Computed values

compound  system  functional  remark  result
reaction Mo(N(CH3)2)4* → Mo(N(CH3)2)3* + N(CH3)2* on Mo(110) precovered with 3.4 N(CH3)2 per nm²  1.75 nm² of surface per periodic cell  harmonic transition-state theory on RPBE//rev-vdW-DF2  may be too fast, as any rise to the separated fragments isn't counted  log10 of the reactive sticking coefficient at 300 °C, neglecting site blocking by the layer -49.8
the reaction SiF2I2* → SiF2I* + I* on Si-terminated C49-TiSi2(021) (axes a < c < b)  -  harmonic transition-state theory on RPBE//rev-vdW-DF2  -  reactive sticking coefficient at 300 °C (log10) -10.2